| Crystal | Space group | Case | Method | Remark | Sharvin conductance per width GSh/W at a Fermi-level offset of -0.2 eV [G₀/nm] | Sharvin conductance per width GSh/W at a Fermi-level offset of -0.1 eV [G₀/nm] | Sharvin conductance per width GSh/W at a Fermi-level offset of +0.1 eV [G₀/nm] | Sharvin conductance per width GSh/W at a Fermi-level offset of +0.2 eV [G₀/nm] |
|---|---|---|---|---|---|---|---|---|
| orthorhombic NiSi | #62 | freestanding 3-nm-thick (010)-oriented thin film, 18-atomic-layer slab, ordered N adsorption on the top side at a coverage of 3.5 × 10¹⁴ atoms/cm², conduction along [001] at 300 K | RPBE on rescaled r2SCAN geometries | not checked against measurements | 12.9 | 13.4 | 13.7 | 14.5 |